Computed values

Q: What does r²SCAN+rVV10 give for a surface Ge atom (bonded to 3 Ge, and to O of the adsorbate; 0.6 Å below the adsorbate-free surface's top heavy atom) beside intact adsorbed iPrOH on bare Ge(100), with buckled dimers (p(2×2)) (coverage 0.78 per nm²)?
A: The minimum bond distance r<sub>min</sub>(Ge–Ge) is 2.47 angstrom, the longest Ge–Ge bond length is 2.56 angstrom and the d(Ge–O_ads) is 2.12 angstrom.